Ru(EtCp)2 adsorbed on hydroxylated monoclinic ZrO2(-111), with 4.5 bridging OH per nm², molecularly adsorbed at 0.75 per nm² | r2SCAN+rVV10 | net QTAIM charge of the adsorbate: 0.01 e | adsorbate-induced shift of the vacuum level: -0.28 eV
Al(N(CH3)2)Cp adsorbed on Al/Co-terminated CoAl(110) | rev-vdW-DF2 | net atoms-in-molecules (AIM) charge of the adsorbate: -0.30 e | Δφ on adsorption at 0.91 nm² per adsorbate: -0.91 eV | top harmonic vibrational frequency of the adsorbed species: 3041 cm-1
RhCl2 adsorbed on Rh(111) | rev-vdW-DF2 | net atoms-in-molecules (AIM) charge of the adsorbate: -0.49 e | Δφ on adsorption at 1.01 nm² per adsorbate: -0.18 eV | top harmonic vibrational frequency of the adsorbed species: 279 cm-1
EtSH adsorbed on Si(111), with one H on each top Si atom, molecularly adsorbed at 0.87 per nm² | r2SCAN+rVV10 | net QTAIM charge of the adsorbate: 0.00 e | adsorbate-induced shift of the vacuum level: 0.09 eV